Calculated properties

[r2SCAN+U] VSiF6 in R-3: average Bader volume of V = 10.5 Å³, average Bader volume of Si = 2.3 Å³, average Bader volume of F = 13.2 Å³
[r2SCAN meta-GGA] tetragonal Mg3Pt12Sc in #123: average Bader volume of Sc = 9.0 Å³, average Bader volume of Mg = 4.9 Å³, average Bader volume of Pt = 18.4 Å³
[r2SCAN meta-GGA] orthorhombic Ga3LaNi2 in #63: average Bader volume of La = 22.6 Å³, average Bader volume of Ni = 14.2 Å³, average Bader volume of Ga = 16.3 Å³
[r2SCAN meta-GGA] monoclinic La2O11Ti4 in #15: average Bader volume of La = 18.1 Å³, average Bader volume of Ti = 7.1 Å³, average Bader volume of O = 13.7 Å³
[r2SCAN meta-GGA] orthorhombic AuHfPd in #65: average Bader volume of Hf = 12.8 Å³, average Bader volume of Pd = 19.0 Å³, average Bader volume of Au = 20.8 Å³
[r2SCAN+rVV10] triclinic C10H20N2O3 in #1: average Bader volume of C = 7.7 Å³, average Bader volume of H = 6.4 Å³, average Bader volume of O = 16.8 Å³, average Bader volume of N = 14.0 Å³
[r2SCAN meta-GGA] orthorhombic Mg4Sn3 in #71: average Bader volume of Mg = 8.5 Å³, average Bader volume of Sn = 43.0 Å³
[r2SCAN+rVV10] tetragonal C6H2Ag2N2O4 in #78: average Bader volume of Ag = 18.7 Å³, average Bader volume of C = 6.7 Å³, average Bader volume of O = 14.0 Å³, average Bader volume of N = 11.9 Å³, average Bader volume of H = 4.7 Å³
[r2SCAN meta-GGA] rhombohedral CuPd3Sb8 in #148: average Bader volume of Pd = 19.8 Å³, average Bader volume of Cu = 15.1 Å³, average Bader volume of Sb = 25.2 Å³
[r2SCAN meta-GGA] orthorhombic AlHfMo in #62: average Bader volume of Hf = 16.0 Å³, average Bader volume of Mo = 21.8 Å³, average Bader volume of Al = 15.2 Å³
[r2SCAN meta-GGA] hexagonal La3S5 in #193: average Bader volume of La = 20.1 Å³, average Bader volume of S = 26.3 Å³
[r2SCAN meta-GGA] Co2AuS4 in Fd-3m: average Bader volume of Co = 9.3 Å³, average Bader volume of Au = 22.2 Å³, average Bader volume of S = 18.0 Å³
[r2SCAN meta-GGA] phase Egg (AlHO4Si): average Bader volume of Al = 3.2 Å³, average Bader volume of H = 1.2 Å³, average Bader volume of Si = 2.6 Å³, average Bader volume of O = 11.7 Å³
[r2SCAN+rVV10] triclinic C6H12Ga4O18P6 in #2: average Bader volume of Ga = 8.2 Å³, average Bader volume of H = 6.2 Å³, average Bader volume of C = 10.4 Å³, average Bader volume of P = 3.4 Å³, average Bader volume of O = 16.4 Å³
[r2SCAN meta-GGA] triclinic Gd2(C2O4)(HPO3)2·4H2O in #2: average Bader volume of Gd = 14.0 Å³, average Bader volume of H = 3.5 Å³, average Bader volume of C = 4.8 Å³, average Bader volume of P = 3.7 Å³, average Bader volume of O = 16.7 Å³
[r2SCAN meta-GGA] monoclinic Ca2NPZn in #11: average Bader volume of Ca = 13.5 Å³, average Bader volume of Zn = 15.5 Å³, average Bader volume of P = 32.8 Å³, average Bader volume of N = 18.2 Å³
[r2SCAN meta-GGA] orthorhombic Cu3Zn in #59: average Bader volume of Cu = 12.0 Å³, average Bader volume of Zn = 11.7 Å³
[r2SCAN meta-GGA] rhombohedral Eu3O14Sb3Zn2 in #166: average Bader volume of Eu = 15.0 Å³, average Bader volume of Zn = 9.8 Å³, average Bader volume of Sb = 8.8 Å³, average Bader volume of O = 13.1 Å³
[r2SCAN meta-GGA] orthorhombic CeS3Sc in #62: average Bader volume of Ce = 20.0 Å³, average Bader volume of Sc = 9.9 Å³, average Bader volume of S = 27.5 Å³
[r2SCAN meta-GGA] La14ScAl in P4/mmm: average Bader volume of La = 34.8 Å³, average Bader volume of Sc = 27.2 Å³, average Bader volume of Al = 37.2 Å³
[r2SCAN meta-GGA] monoclinic IrK2O12Os3 in #5: average Bader volume of K = 23.2 Å³, average Bader volume of Ir = 11.7 Å³, average Bader volume of Os = 10.0 Å³, average Bader volume of O = 13.9 Å³
[r2SCAN+rVV10] C7H6AgF3N4O3S in P21: average Bader volume of F = 15.1 Å³
[r2SCAN+rVV10] orthorhombic BaBiPdSb in #63: average Bader volume of Ba = 28.3 Å³, average Bader volume of Pd = 23.4 Å³, average Bader volume of Bi = 28.8 Å³, average Bader volume of Sb = 36.3 Å³
[r2SCAN meta-GGA] orthorhombic Rh3Sn5Sr2 in #72: average Bader volume of Sr = 18.9 Å³, average Bader volume of Rh = 23.3 Å³, average Bader volume of Sn = 24.5 Å³
[r2SCAN meta-GGA] orthorhombic Al6Co5Fe in #65: average Bader volume of Fe = 18.1 Å³, average Bader volume of Co = 17.7 Å³, average Bader volume of Al = 4.8 Å³
[r2SCAN meta-GGA] Pd7Sn3 in C2/m: average Bader volume of Pd = 16.8 Å³, average Bader volume of Sn = 15.9 Å³
[r2SCAN+U] MgTi3V5O16 in P1: average Bader volume of Mg = 5.1 Å³, average Bader volume of Ti = 6.9 Å³, average Bader volume of V = 7.4 Å³, average Bader volume of O = 13.2 Å³
[r2SCAN meta-GGA] orthorhombic Ga2La5P in #62: average Bader volume of La = 27.5 Å³, average Bader volume of Ga = 35.4 Å³, average Bader volume of P = 30.8 Å³
[r2SCAN meta-GGA] rhombohedral Au3Ca2Sn2 in #166: average Bader volume of Ca = 13.5 Å³, average Bader volume of Au = 28.0 Å³, average Bader volume of Sn = 24.6 Å³
[r2SCAN meta-GGA] tetragonal CaIn3Pd4 in #123: average Bader volume of Ca = 12.1 Å³, average Bader volume of Pd = 20.3 Å³, average Bader volume of In = 17.6 Å³
[r2SCAN meta-GGA] Ce5Ru3Al2 in R3: average Bader volume of Ce = 22.9 Å³, average Bader volume of Ru = 29.0 Å³, average Bader volume of Al = 14.3 Å³
[r2SCAN meta-GGA] orthorhombic Fe2Mn4P3 in #38: average Bader volume of Mn = 10.3 Å³, average Bader volume of Fe = 10.8 Å³, average Bader volume of P = 15.8 Å³